Calculated properties

crystal, space group, functional, width of the hyperbolic region [eV], average interband ε₂ between 800 and 2500 nm
Nb₆GaSn, Amm2, r²SCAN, 0.00, 52